First-principles data

## ordered Na₀.₅Li₀.₅NiO₂ [C2/m], biaxial ε∥ = +1%, (001) plane
PBE results
remark: doubtful
D(E) averaged from about 0.2 eV below to about 0.2 eV above EF: 0.187 states/eV per atom
spin polarisation near the Fermi level: 97.73 %

## TaNb2CO2 [Cm], +1.5% uniaxial strain along [010]
PBE results
cell volume per atom: 11.5 A^3/atom

## LiAsF₆ [R3̄], biaxial ε∥ = +1%, (101̄0) plane
PBE results
effective mass of electrons: 1.26 m₀

## SbBPAs [R3m]
PBEsol results
cell volume per atom: 20.3 A^3/atom

## cubic CsSnBr₃, (111) plane strained biaxially by +2.4%, remaining dimensions unchanged
PBEsol results
remark: doubtful
strain energy Es: 6.178 meV atom⁻¹

## C14 ScFe₂, biaxial ε∥ = -3%, (101̄0) plane
LDA results
theoretical Eg: 0.00 eV

## ordered Ba₀.₅Sr₀.₅NbO₃ [Fm3̄m]
PBEsol results
Poisson's ratio (Hill): 0.291
longitudinal wave velocity of the polycrystalline aggregate: 6.988 km/s
aggregate shear-wave velocity VS: 3.795 km/s
θD from the mean sound velocity: 532.8 K

## Nb5O12 [C2]
MACE-MPA-0 (machine-learned potential) results
remark: doubtful: it relaxed to a cell whose proportions differ from the given one's by over 8%; without LO-TO splitting
highest Γ-point phonon frequency: 798 1/cm